optB88-vdW//rev-vdW-DF2 run on reaction Al(N(CH3)2)2(Me-amd)* → Al(N(CH3)2)2* + Me-amd* on Al/Cu-terminated η2-CuAl(001) (axes b < c < a), Me-amd: N,N'-dimethylacetamidinate (remark: the same calculation in rev-vdW-DF2 missed its lab check; the barrier may be too low, as DFT didn't follow the whole path) finished: activation barrier from the adsorbed reactant = 0.85 eV, energy of the transition state relative to the gas-phase reactant = -2.34 eV
r²SCAN run on rhombohedral BaTiO3, Br_{O} finished: distance from the Br atom to its nearest neighbour, Ti (charge +1) = 2.39 Å, displacement of the Br atom from the lattice site (charge +1) = 0.06 Å